First-principles data

Calculations on lead at the arsenic position (site 4 of 4) in Hf2Zr2Ni3As8 (P-4m2, No. 115) (12.5% Pb) with DFT-r2SCAN yield an a of 3.872 Å, a unit-cell parameter c of 17.66 Å, a ⟨d⟩ from the doped site to its 4 NNs of 2.609 Å and a per-atom volume change ΔV/V0 of 4.614 %.
With DFT-r2SCAN, we obtain for selenium at the tellurium position (4-fold site) in Pt4AgTe8 (I-4m2, No. 119) (1 in 16) an a of 7.994 Å, a unit-cell parameter c of 11.31 Å, a ⟨d⟩ from the doped site to its 4 NNs of 2.617 Å and a per-atom volume change ΔV/V0 of -1.379 %.